Computed values

Q: What does HSE06 hybrid DFT give for Zn₃Sn(CN₂)₄ (C2)?
A: The theoretical least direct gap is 3.75 eV.

Task: estimate the r²SCAN+rVV10 result for PbO (Ibam).
Answer: shear modulus 15 GPa and Young's modulus 38 GPa

Q: What does HSE06 hybrid DFT give for Mn(SCN)2 (C2/m)?
A: The theoretical least direct gap is 3.91 eV.

Q: What does r2SCAN meta-GGA give for UOs₂SiC (Cmcm)?
A: The bulk modulus is 221 GPa.

Q: What does r²SCAN+rVV10 give for KSc₃S₅ (Pnma)?
A: The shear modulus is 27 GPa and the Young's modulus is 67 GPa.

Task: estimate the r2SCAN meta-GGA result for Rh4PtCu4Zn7Ge2 (P4/mmm).
Answer: magnetic moment 0.00 μB per atom

Task: estimate the r2SCAN meta-GGA result for the (011̄2) surface plane of Co₃CuSi₄ (R3) (spin-paired calculation).
Answer: surface energy 1.35 J/m²

Q: What does G0W0 with spin-orbit coupling give for CsSbF₆ (R3̄)?
A: The theoretical band gap is 10.68 eV.

Q: What does r²SCAN+rVV10 give for Al₇As₃S₆ (F222)?
A: The magnetic moment is 0.00 μB per atom.

Task: estimate the r²SCAN+D4 result for WTe₂SO₁₂ (P1̄).
Answer: volume 12.3 Å³ per atom

Task: estimate the r²SCAN+rVV10 result for Mg2RhAuSb2 (I-42d).
Answer: density 7.83 g/cm³, energy above competing phases 9 meV/atom, cohesive energy 3.68 eV/atom and states at Fermi level 0.43 per eV per atom

Q: What does r2SCAN meta-GGA give for Mg₄Hg₂O₃ (P3̄m1)?
A: The formation energy is -1.90 eV per atom.

Q: What does vdW-DF3-opt2 give for Bi₂Ge₂S₅ (P3̄m1)?
A: The step in the vacuum level across a free layer is 0.00 eV.

Q: What does r2SCAN meta-GGA give for K₂SnO₂ (P1̄)?
A: The volume is 21.8 Å³ per atom.

Q: What does r2SCAN meta-GGA give for SrTaN₂ (R3̄m)?
A: The volume is 13.2 Å³ per atom.

Q: What does r2SCAN meta-GGA give for KBaBiSnO₆ (F4̄3m)?
A: The magnetic moment is 0.00 μB per atom.